Computed values

Task: estimate the LDA result for ordered Sr0.5Ca0.5Cd in Fm-3m (remark: doubtful: it includes the strain energy of another functional's geometry).
Answer: energy of mixing from SrCd and CaCd in the Pm-3m structure 11.59 meV/atom